First-principles data

compound & space group & case & functional & volume [Å³ per atom] \\
\hline
Sn2CuIn & P4/mmm, tetragonal & - & BLYP & 26.1 \\
YAgSeS & P3m1, trigonal & - & r2SCAN+SOC & 24.8 \\
BeZn4S4Se & Imm2, orthorhombic & - & optPBE-vdW & 19.8 \\
ordered TiAuCuIn0.5Al0.5 & P-4m2, tetragonal & - & r²SCAN & 15.8 \\
TiAgB & Cmcm, orthorhombic & (100) biaxial strain, ε = +2.4% & r²SCAN & 12.9 \\
Tl2SiSe3 & P-1 & - & SevenNet-0 (machine-learned potential) & 32.8 \\
KGeO6I & P312, trigonal & - & SevenNet-0 (machine-learned potential) & 15.4 \\
Sc3CoAl3Si2 & P-62m, hexagonal & - & HSE12s & 16.3 \\
TiNbSi & I4mm, tetragonal & - & MACE-MPA-0 (machine-learned potential) & 16.0 \\
BaInAu2Zn2 & C2/m & - & PBEsol & 22.4 \\
K3Ta2NbO9 & Cmmm, orthorhombic & - & SevenNet-l3i5 (machine-learned potential) & 13.2 \\
Ba2CuO2F & R-3m, rhombohedral & (0001) biaxial strain, ε = +2% & r²SCAN & 21.6 \\